Within r²SCAN, Ag5Pd5Sn2 [Pmma] (2:2 superlattice) is found to have a mean interatomic distance between silver and its 12 nearest neighbouring atoms of 2.911 Å.